{"formula": "hexagonal close-packed zirconium", "case": "spin-orbit: if heavy", "xc": "phonons alone in r2SCAN, at 300 K", "phonon-limited electrical resistivity at 300 K (r2SCAN, including any spin-orbit correction) [micro-ohm cm]": 42.15, "electron MFP at 300 K (r²SCAN, incl. SOC correction if any) [nm]": 3.9}